Q: What does spin-polarized r2SCAN+rVV10 on geometries relaxed without spin give for the short-circuited TiN(111)/Pca2_1-Hf0.5Zr0.5O2(001)/TiN(111) heterostructure with each electrode terminated by its Ti plane (8 cation planes thick, ordered alloy, rock-salt TiN strained to fit the film, abrupt single-domain model, polarization counted from cubic fluorite, with La in place of all the outermost cations and 1/2 O removed for each outermost cation at its top interface, at the bottom electrode) (remark: the same calculation in r2SCAN+rVV10 missed its lab check; sensitive to spin; includes any change in the interface's bonding)?
A: The change in electron Schottky barrier height on polarization reversal (P away from minus toward the electrode) is 0.53 eV.

Task: estimate the PBEsol with a finer k-mesh on r2SCAN+rVV10 geometries result for (0001)-oriented wurtzite Al0.67Sc0.33N between shorted (110)-oriented molybdenum electrodes (8 cation planes thick, ordered alloy with zigzag chains of the rarer cation, at +2% biaxial strain, bcc Mo strained to fit the film, abrupt single-domain model) (remark: the same calculation in r2SCAN+rVV10 missed its lab check; the electrode is strained by up to 5.7%; includes any change in the interface's bonding).
Answer: change in electron Schottky barrier height on polarization reversal (P away from minus toward the electrode) -0.22 eV